AgCu₂Ir [P4mm, No. 99] by r2SCAN → density 13.09 g/cm³, energy above competing phases 34 meV/atom, cohesive energy 4.41 eV/atom, states at Fermi level 0.43 per eV per atom
CrTiAs [P-62m, No. 189], double counting: fixed, bands: pbesol, kelvin: 600 by PBEsol+DMFT at 600 K with a fixed double counting, paramagnetic → paramagnet's gap by DMFT 0.0 eV, mass enhancement by DMFT 2.47, electronic heat capacity coefficient γ by DMFT, per formula unit 16.1 mJ/(mol K²), lasting local moment by DMFT 1.48 μB, instantaneous local moment by DMFT 2.51 μB
Fe₆ScSi₆ [P6/mmm, No. 191] by PBEsol → net magnetic moment 0.0 μB per atom
Ru₆BaO₁₂ [I4/m, No. 87] by r2SCAN → net magnetic moment 0.0 μB per atom
ZrTi2C [P-3m1] by r2SCAN → net magnetic moment 0.0 μB per atom
Zn₂SiO₄ (zinc silicate) [I-42d, No. 122] by r2SCAN → density 4.67 g/cm³, energy above competing phases 16 meV/atom, cohesive energy 4.96 eV/atom [experiment: Zn2SiO4 (willemite, R-3): density 4 g/cm³ (specific gravity of mineral)]
Be4BO4N [Cmc21] by r2SCAN → shear modulus 198 GPa, Young's modulus 472 GPa
CoPt2Te4 [C2/m] by r2SCAN+rVV10 → formation energy -0.2 eV per atom
GaInTe₂ [I4/mcm, No. 140] by LDA → shear modulus 20 GPa, Young's modulus 50 GPa
CaNdNi6 [P4/mmm] by r2SCAN → volume 16 Å³ per atom
beta-boron oxide [Cmc2₁, No. 36] by derived from r2SCAN and from diffusion Monte Carlo on cohesion (with LDA's fixed nodes) → cohesive energy per volume by diffusion Monte Carlo 0.899 eV/Å³
AlNi₄GeO₈ [R3m, No. 160], start: HSE06 by G₀W₀@HSE06 → band gap by G0W0 from HSE06 2.52 eV, least direct gap within one spin by G0W0 from HSE06 2.69 eV, splitting of the conduction edge between the spins by G0W0 from HSE06 1.43 eV, splitting of the valence edge between the spins by G0W0 from HSE06 0.50 eV